RbC8 (space group Fddd), r2SCAN structure, axes a < b < c
functional: PBEsol + Boltzmann transport with a constant mean free path
remark: not checked against measurements
transverse orbital magnetoresistance Δρ/ρ (averaged over three axes, with field times mean free path at 100 T nm): 1.6 %
transverse orbital magnetoresistance Δρ/ρ (averaged over three axes, with field times mean free path at 1000 T nm): 52 %
longitudinal orbital magnetoresistance Δρ/ρ (averaged over three axes, with field times mean free path at 100 T nm): 0.94 %
longitudinal orbital magnetoresistance Δρ/ρ (averaged over three axes, with field times mean free path at 1000 T nm): 27 %

Zr2Mg (space group R-3m, rhombohedral), relaxed using the r2SCAN functional
functional: r2SCAN + spin-orbit coupling + Boltzmann transport with a constant mean free path
remark: not checked against measurements
transverse orbital magnetoresistance Δρ/ρ (averaged over three axes, with field times mean free path at 100 T nm): 0.62 %
transverse orbital magnetoresistance Δρ/ρ (averaged over three axes, with field times mean free path at 1000 T nm): 34 %
longitudinal orbital magnetoresistance Δρ/ρ (averaged over three axes, with field times mean free path at 100 T nm): 0.45 %
longitudinal orbital magnetoresistance Δρ/ρ (averaged over three axes, with field times mean free path at 1000 T nm): 22 %

Ru2CaAs2 (space group I4/mmm, tetragonal), relaxed using the r2SCAN functional
functional: LAK + Boltzmann transport with a constant mean free path
remark: not checked against measurements
transverse orbital magnetoresistance Δρ/ρ (averaged over three axes, with field times mean free path at 100 T nm): 0.38 %
transverse orbital magnetoresistance Δρ/ρ (averaged over three axes, with field times mean free path at 1000 T nm): 15 %
longitudinal orbital magnetoresistance Δρ/ρ (averaged over three axes, with field times mean free path at 100 T nm): 0.14 %
longitudinal orbital magnetoresistance Δρ/ρ (averaged over three axes, with field times mean free path at 1000 T nm): 5.2 %

La3Ni3Zn (space group Cmcm), r2SCAN structure, axes a < b < c
functional: r2SCAN + Boltzmann transport with a constant mean free path
remark: not checked against measurements
transverse orbital magnetoresistance Δρ/ρ (averaged over three axes, with field times mean free path at 100 T nm): 3.5 %
transverse orbital magnetoresistance Δρ/ρ (averaged over three axes, with field times mean free path at 1000 T nm): 70 %
longitudinal orbital magnetoresistance Δρ/ρ (averaged over three axes, with field times mean free path at 100 T nm): 1.5 %
longitudinal orbital magnetoresistance Δρ/ρ (averaged over three axes, with field times mean free path at 1000 T nm): 21 %